First-principles data

At the r²SCAN level, tetragonal CoCu$_{10}$Ni [I4/mmm, #139] (using the Ir$_{10}$CoNi cell parameters) shows a mean distance to the closest neighbouring atom of 2.666 Å and a mean distance d$_{avg}$ of the 12 nearest atoms from the Cu site of 2.688 Å. At the GGA-PBEsol level, cubic SrTl [Pm$\bar{3}$m, #221] (using the SrCd cell parameters) shows a mean distance to the closest neighbouring atom of 3.442 Å and a mean distance d$_{avg}$ of the 8 nearest atoms from the Tl site of 3.442 Å. According to r²SCAN, orthorhombic CdMgSSe [Pmm2, #25] (under biaxial strain of +1.6% in the (010) plane, other dimensions fixed) has a mean distance to the closest neighbouring atom of 2.541 Å, a minimum first-shell coordination distance d$_{min}$ of Mg of 2.497 Å and a maximum first-shell Mg–neighbour separation r$_{max}$ of 2.584 Å. At the r²SCAN level, rhombohedral GeLa$_2$Rh$_3$ [R$\bar{3}$m, #166] (under biaxial strain of -4.5% in the (0001) plane, other dimensions fixed) shows a mean distance to the closest neighbouring atom of 2.677 Å, a minimum first-shell coordination distance d$_{min}$ of La of 2.931 Å and a maximum first-shell La–neighbour separation r$_{max}$ of 3.294 Å.